DFT results

In the lab, GaP0.5As0.5 (alloy, F-43m) shows a thermal conductivity of 0.14 W/(cm K) (polycrystal, 273 K, Te-, Se- or Si-doped, n = 2-4e18 cm-3).
Task: estimate the r2SCAN result for Ga2AsP (P-4m2) (temperature: 300).
Answer: κL along c at 300 K (r2SCAN-BTE) 30.63 W/(m K)

Q: What does PBE0 give for RaSrDy₄O₈ (No. 26)?
A: The ρ is 8.44 g cm⁻³ and the formation energy with respect to competing phases is 14 meV/atom.

Q: What does r2SCAN give for Pt4BeZn3 (P4/mmm)?
A: The width of the hyperbolic energy window is 0.00 eV, the metric chroma (C*) is 4, the L* value is 80.6, the redness (a*) is 0.00, the yellowness (b*) is 4 and the smallest principal value of ħω_p is 6.88 eV.

Q: What does r2SCAN give for CaLaNi₂ (No. 38)?
A: The shear modulus is 19 GPa and the Young's modulus of elasticity is 51 GPa.

Q: What does r2SCAN give for Fe₂Si (No. 164)?
A: The mean atomic volume is 10.6 Å^3/atom.

Task: estimate the r²SCAN+rVV10 result for PrLuO₃ perovskite.
Answer: mean atomic volume 14.3 Å^3/atom

Task: estimate the HSE06 result for Dy2Se2S (Pnma) (remark: 4f levels left out).
Answer: calculated smallest direct gap 1.17 eV and calculated band gap with SOC 1.11 eV

Task: estimate the HSE06 result for tetragonal NaTaO₃.
Answer: magnetization M 0.00 μB per atom

Task: estimate the r²SCAN+rVV10 result for In₅Te₆ (No. 12).
Answer: compression modulus 44 GPa

Q: What does r2SCAN give for Nd₂Si₂O₇ (No. 12)?
A: The compression modulus is 131 GPa.

Task: estimate the r²SCAN+rVV10 result for La3YSe6 (R-3).
Answer: formation energy per atom -2.25 eV atom⁻¹

Task: estimate the r²SCAN+rVV10 result for KCaAg2Te4 (I4mm).
Answer: ρ 5.86 g cm⁻³, formation energy with respect to competing phases 18 meV/atom, cohesive energy per atom 3.21 eV atom⁻¹ and DOS at EF 0.24 per eV per atom